Task: estimate the DFT-r2SCAN result for orthorhombic CuAlF5 (Pmmm).
Answer: calculated E_g 1.41 eV

Q: What does DFT-HSE06 give for rhombohedral CsSiI3 (R3m)?
A: The calculated E_g is 0.67 eV.

Task: estimate the DFT-HSE06 result for Tl2Ca3(CN2)4 (P-3m1).
Answer: calculated E_g 2.74 eV

Task: estimate the DFT-r2SCAN result for monoclinic K3LiSiO4 (C2).
Answer: calculated E_g 4.11 eV

Task: estimate the GW (G₀W₀@HSE06) result for tetragonal Cs2LiYBi2 (P-4m2) (start: HSE06).
Answer: calculated E_g 2.25 eV

Task: estimate the DFT-HSE06 result for tetragonal SrHCl (P4/nmm).
Answer: calculated E_g 5.11 eV

Task: estimate the r2SCAN+rVV10 result for monoclinic KCu5S3 (P2/m).
Answer: calculated E_g 0.38 eV

Task: estimate the DFT-HSE06 result for AgBiS2 (R-3m).
Answer: calculated E_g 1.09 eV
As measured, AgBiS2 (phase not stated) has an optical gap of 0.9 eV (reflectivity).

Q: What does r2SCAN+rVV10 give for orthorhombic Rb4PbO3 (Pbca)?
A: The calculated E_g is 2.66 eV.

Q: What does DFT-r2SCAN give for rhombohedral V2Fe4AlSi (R-3m)?
A: The calculated E_g is 0.00 eV.

Q: What does DFT-HSE06 give for tetragonal Rb2HgF4 (P4/mmm)?
A: The calculated E_g is 3.91 eV.

Task: estimate the DFT-HSE06 result for trigonal K2Al2Sb2O7 (P-3m1).
Answer: calculated E_g 4.52 eV